We ran r2SCAN+D3(BJ) on indium on the tin site in monoclinic ZrSnS2Se2 (space group #12) (on 1 of 6 sublattice sites) and found that its a-axis lattice constant is 13.44 Å, its lattice constant b is 3.739 Å, its cell length c is 6.597 Å, its average distance from the impurity site to the 6 nearest atoms is 2.715 Å and its relative variation of the volume per atom is -1.158 %. We ran r2SCAN on iron on the vanadium site in rutile VO2 (space group #136) (on 1 of 8 sublattice sites) and found that its a-axis lattice constant is 4.529 Å, its cell length c is 2.858 Å, its average distance from the impurity site to the 6 nearest atoms is 1.988 Å and its relative variation of the volume per atom is 0.517 %. We ran r2SCAN on trigonal MgYCuP2 (space group #156) and found that its a-axis lattice constant is 4.026 Å and its cell length c is 6.733 Å. We ran r2SCAN on trigonal NbVInC (space group #164) and found that its a-axis lattice constant is 3.117 Å and its cell length c is 13.89 Å. When tetragonal Zr2MoGe2 (space group #127) is calculated with r2SCAN, the a-axis lattice constant is 6.827 Å and the cell length c is 3.832 Å. When tetragonal Sr2Rh4Sn3Sb (space group #115) is calculated with r2SCAN, the a-axis lattice constant is 4.580 Å and the cell length c is 10.58 Å. We ran r2SCAN on CsCrSe2 (space group R-3m) and found that its a-axis lattice constant is 3.895 Å, its cell length c is 24.13 Å, its volumetric mass density is 5.386 g/cm³, its average nearest-neighbor distance is 2.833 Å and its minimum distance between any two atoms is 2.604 Å. We ran r2SCAN+D3(BJ) on trigonal Sn3GeSSe7 (space group #156) and found that its a-axis lattice constant is 3.752 Å and its cell length c is 24.63 Å. We ran PBEsol on monoclinic Ag2Ga (space group #10) and found that its a-axis lattice constant is 4.088 Å, its lattice constant b is 3.965 Å, its cell length c is 6.406 Å, its volumetric mass density is 9.643 g/cm³, its average nearest-neighbor distance is 2.825 Å and its mean interatomic distance between gallium and its 12 nearest neighbouring atoms is 2.850 Å. When monoclinic Bi4SeS2 (space group #12) is calculated with rev-vdW-DF2, the a-axis lattice constant is 7.306 Å, the lattice constant b is 4.245 Å, the cell length c is 13.37 Å, the volumetric mass density is 7.981 g/cm³, the average nearest-neighbor distance is 2.906 Å and the mean interatomic distance between selenium and its 3 nearest neighbouring atoms is 3.082 Å. When orthorhombic Ga4AlP2As3 (space group #44) is calculated with HSE06, the a-axis lattice constant is 3.959 Å, the lattice constant b is 3.959 Å and the cell length c is 27.95 Å. When aluminum on the gallium site (5-fold site) in monoclinic Sr3Mg3Ga8 (space group #12) (on 1 of 16 sublattice sites) is calculated with r2SCAN, the a-axis lattice constant is 14.54 Å, the lattice constant b is 10.02 Å, the cell length c is 4.477 Å, the average distance from the impurity site to the 5 nearest atoms is 2.705 Å and the relative variation of the volume per atom is 0.311 %. We ran r2SCAN on monoclinic BaRuO4F (space group #12) and found that its a-axis lattice constant is 10.49 Å, its lattice constant b is 8.332 Å and its cell length c is 7.373 Å. We ran HSE06 on Cd2SSe (space group Cm) and found that its a-axis lattice constant is 15.69 Å, its lattice constant b is 4.259 Å and its cell length c is 7.374 Å. When chromium on the germanium site in kesterite Cu2ZnGeTe4 (on 1 of 4 sublattice sites) is calculated with r2SCAN, the a-axis lattice constant is 6.028 Å, the cell length c is 11.94 Å, the average distance from the impurity site to the 4 nearest atoms is 2.628 Å and the relative variation of the volume per atom is -0.317 %. When bismuth on the tungsten site in orthorhombic WCrO4 (space group #65) (on 1 of 4 sublattice sites) is calculated with r2SCAN (remark: not the ground state), the a-axis lattice constant is 6.524 Å, the lattice constant b is 6.585 Å, the cell length c is 3.115 Å, the average distance from the impurity site to the 6 nearest atoms is 2.240 Å and the relative variation of the volume per atom is 6.130 %. When Si substituting for Zn in ZnTe (space group F-43m) (1 in 16) is calculated with r2SCAN, the a-axis lattice constant is 6.149 Å, the average distance from the impurity site to the 4 nearest atoms is 2.833 Å and the relative variation of the volume per atom is 1.731 %. We ran r2SCAN on Sr2Cu4AsSb3 (space group P-4m2) and found that its a-axis lattice constant is 4.496 Å and its cell length c is 10.63 Å. We ran r2SCAN on indium on the cadmium site (site 1 of 2) in trigonal MgCdHgS3 (space group #156) (on 1 of 8 sublattice sites) and found that its a-axis lattice constant is 4.135 Å, its cell length c is 20.15 Å, its average distance from the impurity site to the 4 nearest atoms is 2.516 Å and its relative variation of the volume per atom is 0.770 %. We ran HSE06 on Pb4CdSe3Te2 (space group C2/m) and found that its a-axis lattice constant is 7.607 Å, its lattice constant b is 4.391 Å, its cell length c is 18.11 Å, its volumetric mass density is 7.949 g/cm³, its average nearest-neighbor distance is 3.064 Å and its mean interatomic distance between selenium and its 6 nearest neighbouring atoms is 3.037 Å. When monoclinic In3Al2AsSb4 (space group #5) is calculated with r2SCAN, the a-axis lattice constant is 14.02 Å, the lattice constant b is 6.304 Å and the cell length c is 9.948 Å. We ran r2SCAN on orthorhombic ordered W0.75Mo0.25Si2 (space group #65) and found that its a-axis lattice constant is 6.427 Å, its lattice constant b is 15.61 Å and its cell length c is 3.210 Å. We ran r2SCAN on tetragonal Ge3N4 (space group #141) and found that its a-axis lattice constant is 5.815 Å and its cell length c is 8.222 Å. We ran r2SCAN on trigonal W2RuNi2Si4 (space group #156) and found that its a-axis lattice constant is 3.919 Å, its cell length c is 9.949 Å, its volumetric mass density is 8.765 g/cm³, its average nearest-neighbor distance is 2.389 Å and its minimum distance between any two atoms is 2.329 Å. When trigonal Zr2N2Te (space group #164) is calculated with r2SCAN, the a-axis lattice constant is 3.697 Å, the cell length c is 7.092 Å, the volumetric mass density is 6.688 g/cm³, the average nearest-neighbor distance is 2.353 Å and the mean interatomic distance between tellurium and its 18 nearest neighbouring atoms is 3.408 Å. We ran r2SCAN on C substituting for N in InGaNAs (space group Pmc21) (1 in 8) and found that its a-axis lattice constant is 3.758 Å, its lattice constant b is 6.620 Å, its cell length c is 6.028 Å, its average distance from the impurity site to the 4 nearest atoms is 2.086 Å and its relative variation of the volume per atom is 0.386 %. We ran PBEsol on tetragonal MgNiAu6 (space group #123) and found that its a-axis lattice constant is 5.666 Å and its cell length c is 4.018 Å. When germanium on the aluminum site (4-fold site) in tetragonal CaAgAl6 (space group #123) (on 1 of 24 sublattice sites) is calculated with r2SCAN, the a-axis lattice constant is 4.294 Å, the cell length c is 8.668 Å, the average distance from the impurity site to the 4 nearest atoms is 2.635 Å and the relative variation of the volume per atom is 0.421 %. We ran r2SCAN on titanium on the vanadium site (site 4 of 4) in rhombohedral Ba8V7O22 (space group #166) (on 1 of 7 sublattice sites) and found that its a-axis lattice constant is 5.803 Å, its cell length c is 57.43 Å, its average distance from the impurity site to the 4 nearest atoms is 1.806 Å and its relative variation of the volume per atom is 0.909 %. We ran r2SCAN on orthorhombic FePt5Ni6 (space group #71) and found that its a-axis lattice constant is 3.762 Å, its lattice constant b is 7.245 Å, its cell length c is 11.32 Å, its volumetric mass density is 14.89 g/cm³, its average nearest-neighbor distance is 2.580 Å and its mean interatomic distance between platinum and its 12 nearest neighbouring atoms is 2.637 Å. We ran PBEsol on monoclinic ThPo2Br2 (space group #12) and found that its a-axis lattice constant is 7.231 Å, its lattice constant b is 14.30 Å and its cell length c is 7.447 Å. We ran PBEsol on iodine on the sulfur site (site 2 of 7) in monoclinic Pb4Sn3S7 (space group #8) (on 1 of 21 sublattice sites) and found that its a-axis lattice constant is 7.185 Å, its lattice constant b is 4.107 Å, its cell length c is 24.16 Å, its average distance from the impurity site to the 6 nearest atoms is 3.217 Å and its relative variation of the volume per atom is 1.988 %.